Computed values

Crystal  System  Method  Remark  Mean defect scattering rate of 1 THz phonons [ns⁻¹]  Mean defect scattering rate of 1.5 THz phonons [ns⁻¹]  Mean defect scattering rate of 2 THz phonons [ns⁻¹]  Mean defect scattering rate of 3 THz phonons [ns⁻¹]  Mean defect scattering rate of 4 THz phonons [ns⁻¹]  Mean defect scattering rate of 6 THz phonons [ns⁻¹]
diamond cubic silicon  ruthenium interstitial defect (Ru_i), defect conc. 1E20/cm³, zero charge, 2 unpaired e⁻  HSE06 (partly with r²SCAN force constants) + T-matrix and Boltzmann transport  the same calculation in r2SCAN missed its lab check; leaves out scattering by the defect's spin or reorientation; from a small supercell, whose images affect the defect strongly  0.42  2.9  16  280  120  77